When NH<sub>3</sub> adlayer on the Si-terminated NiSi<sub>2</sub> (111) facet (slab area 1.15 × 10⁻¹⁴ cm² per cell) is calculated with harmonic free energies on optB88-vdW//rev-vdW-DF2 (remark: not checked against measurements; rough, and ignores reactions), the θ<sub>eq</sub>(200 °C, 10 Pa NH<sub>3</sub>) is 0.0 per nm², the θ<sub>eq</sub>(300 °C, 10 Pa NH<sub>3</sub>) is 0.0 per nm² and the θ<sub>eq</sub>(400 °C, 10 Pa NH<sub>3</sub>) is 0.0 per nm².
When MoF<sub>6</sub>* → MoF<sub>5</sub>* + F* on the Si-terminated Mo<sub>3</sub>Si(110) surface is calculated with RPBE//rev-vdW-DF2 (remark: this method puts whole depositions too far uphill), the reaction energy with each species adsorbed separately is -0.77 eV.
We ran vdW-DF2 on 1,2,4-triazole adsorbed on bare Cu(111) (coverage 1.14 per nm², intact) and found that its shortest bond from adsorbate N to surface Cu is 2.15 Å.
When Pca2₁ ZrO<sub>2</sub> with 6.25% La on cation sites and compensating vacancies on 1.56% of O sites, dopants filling adjacent cation planes perpendicular to the b axis in turn (Zr<sub>30</sub>La<sub>2</sub>O<sub>63</sub> cell at zero stress, coherent polarization reversal via the tetragonal structure) is calculated with HSE06 on r²SCAN+rVV10 geometries (remark: not checked against measurements), the energy barrier to polarisation reversal, ΔE<sub>b</sub> is 37.9 meV per formula unit.
When the aqueous conversion of [WO(O2)2(H2O)2] (distorted pentagonal bipyramidal, singlet, ligand bound by 4 O) to [WO(O2)2(H2O)] (pentagonal pyramidal, singlet, ligand bound by 4 O) (balanced by liquid water; ligand, in any protonation state: peroxide) is calculated with PBE0-D3(BJ)/SMD//B3LYP-D4 with no outer waters (remark: not checked against measurements), the standard free energy change ΔG° at 25 °C is 7.6 kJ/mol.
We ran PBEsol (partly with r²SCAN force constants) + T-matrix and Boltzmann transport on a P dopant on an O site in rocksalt magnesia (neutral charge state, 1 unpaired electron, defect concentration 1 × 10²⁰ cm⁻³) (remark: the same calculation in r2SCAN missed its lab check; leaves out scattering by the defect's spin or reorientation; the change in the bonds probably reaches beyond the atoms calculated; sensitive to a small gap between the defect's levels) and found that its lattice thermal conductivity at 300 K with defect scattering from the mass difference only is 51.6 W/mK and its phonon thermal conductivity at 300 K with defect-induced force-constant changes but no mass difference is 31.8 W/mK.
We ran r²SCAN+rVV10 on rescaled r²SCAN geometries on a N interstitial in TiAl<sub>3</sub> (titanium trialuminide) (I4/mmm) (most stable position, N coordination: 4 Al + 2 Ti, N precursor: NH<sub>3</sub>, by-product: H<sub>2</sub>) (remark: not checked against measurements) and found that its solution energy without ZPE correction is -0.03 eV and its solution energy E<sub>sol</sub> with r²SCAN ZPE is -0.46 eV.
We ran r²SCAN+rVV10//rev-vdW-DF2 on adsorbed SiClI<sub>3</sub> on Si-terminated CoSi<sub>2</sub>(111) (remark: the same calculation in rev-vdW-DF2 missed its lab check on binding energies) and found that its harmonic free energy of adsorption at 10 Pa and 200 °C is 0.67 eV, its harmonic free energy of adsorption at 10 Pa and 300 °C is 0.94 eV and its harmonic free energy of adsorption at 10 Pa and 400 °C is 1.21 eV.
We ran DD-RSH-CAM on a Cl interstitial in quartz-type germanium oxide (remark: this charge state isn't settled) and found that its shortest Cl–O separation, defect charge +5 is 1.37 Å, its shortest Cl–O separation, defect charge +3 is 1.54 Å, its shortest Cl–O separation, defect charge +1 is 1.87 Å and its shortest Cl–Ge separation, defect charge -1 is 2.31 Å.
When interstitial Cl in amorphous In-Ga-Zn oxide (In:Ga:Zn = 3:1:1) (at a site where it rests at charge -1 as a chloride ion, with Cl bonded to In at 2.62 Å, In at 2.80 Å, Fermi level at the conduction band minimum, against ½Cl2) is calculated with HSE06 (remark: a learned potential made the glass; not checked against measurements; one site in one model), the energy of formation for charge state -1 is -0.34 eV.
We ran ωB97M(2)//PBE0-D3(BJ) on the gas-phase reaction AlH2(SiH3) → AlH + SiH4 (remark: not checked against measurements) and found that its ΔH^‡(298 K), single step is 183.2 kJ/mol.
When the etch step (*O)SiF3 + HF(g) + H2O(g) → *OH + H2O(g) + SiF4(g) (HF breaking the last Si-O back bond, with H2O as the proton's relay; once the site has reacted with 2 HF) on low-cristobalite SiO<sub>2</sub>(101) surface with 4.9 F per 100 Å² (simulation box with 1.63 nm² in-plane area) is calculated with HSE06-D3(BJ)//r²SCAN+rVV10 with a ωB97M-V cluster correction (remark: not checked against measurements), the combined adsorption energy E<sub>ads</sub> of both molecules in the pre-reaction complex (negative if favourable) is -0.98 eV, the ΣE(isolated products) − ΣE(isolated reactants) is -0.12 eV, the E(adsorbed products) − E(separated reactants) is -0.99 eV and the energy required to desorb both gaseous products is 0.88 eV.
When the gas-phase reaction Sb(NMe2)3 + NH3 → Sb(NH2)(NMe2)2 + HNMe2 is calculated with transition-state theory on ωB97M-V//PBE0-D3(BJ) (remark: not checked against measurements; the barrier from the reactants' complex may be much higher), the base-10 logarithm of the per-molecule reaction rate in s⁻¹ at 200 °C and p(co-reactant) = 100 Pa is -6.6, the base-10 logarithm of the per-molecule reaction rate in s⁻¹ at 300 °C and p(co-reactant) = 100 Pa is -5.0 and the base-10 logarithm of the per-molecule reaction rate in s⁻¹ at 400 °C and p(co-reactant) = 100 Pa is -3.9.
We ran transition-state theory on HSE06-D3(BJ)//r²SCAN+rVV10 on the reaction O-H* + Mo(MeCp)(CO)2(NO) → O-Mo(CO)2(NO)* + MeCpH (Mo(MeCp)(CO)2(NO) = dicarbonyl(methylcyclopentadienyl)(nitrosyl)molybdenum) at a full inhibitor layer of acetylacetone (enol) (bound by Hacac + OH* → C5H7O2* + H2O; 3.6 per nm²) on a-Al<sub>2</sub>O<sub>3</sub> (7.2 OH/nm²) (surface cell area 1.11 nm², p = 10 Pa) (remark: not checked against measurements; a surface atom is drawn up, over an unknown barrier; an unconfirmed saddle; one patch of a glass that a learned potential made; the slab has a lower form; with estimated vibrations) and found that its common logarithm of the net per-site reaction rate in s⁻¹ at 150 °C, competition from other reactions ignored is -30.3, its common logarithm of the net per-site reaction rate in s⁻¹ at 250 °C, competition from other reactions ignored is -25.0 and its common logarithm of the net per-site reaction rate in s⁻¹ at 350 °C, competition from other reactions ignored is -21.3.
We ran rev-vdW-DF2 on the reaction Al(iPr-amd)Cl* → Al(iPr-amd)* + Cl* on Al/Co-terminated CoAl(110) (iPr-amd: N,N'-diisopropylacetamidinate) (remark: this method missed its lab check; the program warned about an electronic state) and found that its activation barrier relative to the adsorbed reactant is 0.12 eV.
When a Ta interstitial in beta-silicon nitride (net charge +1, spin quantum number 1, approx. S<sub>6</sub> local symmetry) is calculated with DD-PBE0 on HSE06 geometries, the total spin population on the N atoms is 0.37 electrons, the total spin population on the Si atoms is 0.15 electrons and the total spin population on the Ta atoms is 1.48 electrons.